DFT results

| compound | symmetry | theory | energy above the hull (EAH) [meV/atom] | E_coh per atom [eV atom⁻¹] | volumetric mass density [g/cm3] |
|---|---|---|---|---|---|
| C6H18Cl4P2Si | P21/c | r²SCAN+rVV10 | 3 | 3.83 | 1.59 |